Calculated properties

When Ga substituting for Si (site 1 of 2) in Y2Si2O7 (P21/m) (1 in 8) is calculated with PBEsol, the calculated largest eigenvalue gap in the neighborhood of the Fermi level is 4.968 eV and the calculated HOMO-LUMO energy gap ΔEHL is 0.000 eV.

When Pt2W(001) surface (Cmcm, no. 63) (6.8 Å film) is calculated with HSE03 (remark: doubtful: it includes the strain energy of another functional's geometry), the surface energy σ is 2.14 J/m2.

We ran r2SCAN on a Mn_Rh center in L12 Rh3Ta (Pm-3m, no. 221) (1 in 24) and found that its a-axis length is 3.866 Å, its average distance from the dopant site to its 12 nearest neighbors is 2.737 Å and its ΔV_atom/V_atom is 0.156 %.

When a neutral v_Zr center (11-fold site) in Bi2SnZr6 (P31m, no. 157) (27-atom cell, from the pure elements) is calculated with r2SCAN, the E_form is 1.94 eV.

We ran PBEsol on Co3IrSi2 (Pmc2_1, no. 26) and found that its a-axis length is 3.724 Å, its length of lattice vector b is 7.050 Å, its c-axis length is 5.112 Å, its crystal density is 10.52 g/cc, its average nearest-neighbor distance ⟨dNN⟩ is 2.297 Å and its Ir–neighbour distance averaged over the 13 closest atoms is 2.604 Å.

When the (001) surface of VSnS4 (P21/c) (9.3 Å film) is calculated with PBEsol, the average nearest-neighbor distance ⟨dNN⟩ is 2.261 Å, the film thickness (nucleus to nucleus) is 9.133 Å and the shortest interatomic distance is 2.076 Å.

When a neutral v_Ta center (site 2 of 5) in Ta5Zr3C8 (Cm, no. 8) (48-atom cell, from the pure elements) is calculated with PET-OMat-S (machine-learned potential), the E_form is 5.30 eV.

We ran HSE06 on Mn5VTa4 (P4/mmm, no. 123) (remark: doubtful: it includes the strain energy of another functional's geometry) and found that its enthalpy of formation is 0.40 eV per atom.

When a neutral v_N center in Zr6NO (R-3, no. 148) (32-atom cell) is calculated with PBEsol, the mean density of states in a window of roughly ±0.4 eV centred on EF is 0.711 states/eV per atom.

We ran r2SCAN on a Mo_Zn center in monoclinic WZnO4 (1 in 4) and found that its net μ_spin per cell is 4 Bohr magnetons and its maximum site-projected spin moment is 1.845 Bohr magnetons.

When a neutral Sn_i center in Sn2GeSi9 (P1, no. 1) (24-atom cell, from the pure elements) is calculated with PBEsol (remark: doubtful), the E_form is 2.78 eV.

When a neutral v_Ca center (14-fold site) in Ag4Mg7Ca3 (C2/m, no. 12) (42-atom cell, from the pure elements) is calculated with HSE06 (remark: doubtful: it includes the strain energy of another functional's geometry), the E_form is 1.77 eV.

We ran PBEsol on K substituting for Sr in Sr2ScPd7P3 (I-4m2) (1 in 4) and found that its mean density of states in a window of roughly ±0.4 eV centred on EF is 0.429 states/eV per atom.

When Hf substituting for Lu in LuPt2Si2 (P4/nmm) (1 in 8) is calculated with r2SCAN, the a-axis length is 4.088 Å, the c-axis length is 9.963 Å, the average distance from the dopant site to its 16 nearest neighbors is 3.157 Å and the ΔV_atom/V_atom is -0.569 %.

We ran HISS on pyrite-type SnO2 (Pa-3, no. 205) and found that its calculated largest eigenvalue gap in the neighborhood of the Fermi level is 4.086 eV and its calculated HOMO-LUMO energy gap ΔEHL is 4.086 eV. In experiments on SnO2 (phase not stated), the band gap is 3.5 eV (approximate value, undoped n-type).

We ran PBEsol on Ga2Cu3Y (P6_3/mmc, no. 194) and found that its C33 is 152.1 GPa, its C44 is 38.55 GPa, its polycrystalline Poisson's ratio ν (Hill average) is 0.330, its polycrystalline P-wave velocity is 4.688 km/s, its shear sound speed (polycrystalline) is 2.361 km/s and its Debye temperature from elastic wave velocities is 314.9 K.